First-principles data

crystal & space group & system & method & remark & result \\
\hline
BaNbP2O8 & P-3m1 & - & optB88-vdW & - & D(E) averaged from about 0.4 eV below to about 0.4 eV above E_F 0.379 states/eV per atom \\
Au4CuGa & - & (010) film, about 11 Å thick ({001} on the underlying tetragonal axes), with Pd for the outermost Au & r2SCAN meta-GGA & doubtful & D(E) averaged from about 0.2 eV below to about 0.2 eV above E_F 0.470 states/eV per atom \\
MgYGe & I4/mmm & - & r2SCAN meta-GGA & - & D(E) averaged from about 0.4 eV below to about 0.4 eV above E_F 0.313 states/eV per atom \\
Hf4PtS10 & C2/m & sheet, 2 layers & SCAN+rVV10 & - & E_vac − E_VBM 6.57 eV \\
ScZn2 & P-62m & neutral Zn vacancy (next to 3 Sc and 6 Zn), 27-atom cell & r2SCAN meta-GGA & - & D(E) averaged from about 0.4 eV below to about 0.4 eV above E_F 0.554 states/eV per atom \\
Ni4AlGe & Pmc21 & neutral aluminum on the germanium site (Al_Ge), relative to the pure elements, supercell of 24 atoms & vdW-DF-cx & doubtful: it includes the strain energy of another functional's geometry & E_form -0.48 eV \\
K2MgGeS4 & I-42m & (100) facet, thickness t = 11.4 Å & DFT-LDA & - & E_vac − E_VBM 6.24 eV \\
Ge3Si & Cm & neutral germanium vacancy (V_Ge) (site 2 of 12), silicon-rich, 64 atoms/cell & DFT (PBEsol) & doubtful & E_form 2.08 eV \\
Ta4VMoC4 & P-1 & tantalum-site zirconium (Zr_Ta) (site 2 of 2), 1/12 substitution & PET-OMAD-S (machine-learned potential) & - & ΔE_sub -0.04 eV \\
TaRu6Al5 & Cmmm & neutral ruthenium vacancy (V_Ru) (next to 7 Al, 6 Ru and 1 Ta), 36-atom supercell & DFT (PBEsol) & - & D(E) averaged from about 0.4 eV below to about 0.4 eV above E_F 0.625 states/eV per atom \\
NbPd2Al & P4/mmm & Si substituting for Al, 1 in 8 & HSE06 hybrid DFT & - & ΔE_sub 0.93 eV \\
LiPF6 & Fm-3m & (110) surface, 12.9 Å film & r2SCAN meta-GGA & - & E_vac − E_VBM 9.68 eV \\
hafnium triselenide & - & selenium-site iodine (I_Se) (3-fold site) in a sheet, 1/48 substitution & vdW-DF3-opt2 & doubtful: it includes the strain energy of another functional's geometry & ΔE_sub -0.04 eV \\
Ti3Co2Cu & P4/mmm & (110) surface, 8.3 Å film & SOGGA & doubtful: it includes the strain energy of another functional's geometry & E_surf 2.06 J/m² \\
HfTaSi2C4 & P3m1 & - & PET-OMat-S (machine-learned potential) & - & cell volume per atom 12.8 Å³ per atom \\
Mg2SnSiN4 & P21 & nitrogen-site arsenic (As_N) (site 4 of 4), 1/16 substitution & DD-r2SCANH & - & calculated maximum gap around the Fermi energy 3.363 eV; calculated E_LUMO − E_HOMO 3.363 eV \\
Hf4V3Fe3W2 & R-3m & - & r2SCAN meta-GGA & - & cell volume per atom 16.0 Å³ per atom \\
MgHgS2 & - & (010) film, about 9 Å thick (on the ordered crystal's own axes), with Zn for the outermost Hg & HSE06 hybrid DFT & - & E_vac − E_VBM 6.70 eV \\
Hf3Sn2S3Se7 & P3m1 & neutral selenium vacancy (V_Se) (site 5 of 7), 45-atom supercell & r2SCAN+D3(BJ) & - & calculated maximum gap around the Fermi energy 0.652 eV; calculated E_LUMO − E_HOMO 0.652 eV \\
Mg3TaPd4 & P4/mmm & - & MACE-MPA-0 (machine-learned potential) & - & lowest zone-center optical phonon frequency (negative if imaginary) 54.50 cm⁻¹ \\
MgRu2Sn2 & P4/mbm & neutral ruthenium vacancy (V_Ru), 30-atom supercell & DFT (PBEsol) & - & D(E) averaged from about 0.4 eV below to about 0.4 eV above E_F 0.399 states/eV per atom \\
Y8GeAs3Te3 & R-3m & neutral hydrogen in an interstitial position (H_i), relative to the pure elements, supercell of 30 atoms & MS1 & doubtful: it includes the strain energy of another functional's geometry & E_form -0.59 eV \\
La2RhAu3Zn4 & P-4m2 & neutral Zn-on-Au antisite (4-fold site), 30-atom cell, from the pure elements & r2SCAN meta-GGA & - & E_form 0.51 eV \\
Sr2ZnNAs & P21/m & - & HSE06 hybrid DFT & - & calculated smallest valence-to-conduction band gap at the same k-point 1.538 eV \\